Task: estimate the SevenNet-l3i5 (machine-learned potential) result for Mg2CdFeO4 (P4/mmm) (at 10 GPa).
Answer: volume 11.2 Å³ per atom

Q: What does SevenNet-0 (machine-learned potential) give for MgHfTiO5 (Amm2) ((100) biaxial strain, ε = -2%)?
A: The volume is 12.3 Å³ per atom.

Q: What does r2SCAN give for In2GaSb2As (Imm2)?
A: The bulk modulus is 51 GPa.

When unstrained VFe (CsCl type, ordered, Pm-3m) is measured, the ordered moment is 1.14 μB (for Fe, approximate, derived from sublattice moments of 80% ordered sample).
Q: What does revPBE give for CsCl-type VFe ((001) biaxial strain, ε = -1%)?
A: The density of states within about 0.2 eV of the Fermi level is 1.195 states/eV per atom, the mean Fermi velocity is 2.990 10⁵ m/s, the spin polarisation near the Fermi level is 58.41 %, the largest spin moment on one atom is 1.310 μB, the energy relative to the unstrained cell is 2.037 meV/atom and the mean in-plane stress, positive in tension is -2.281 GPa.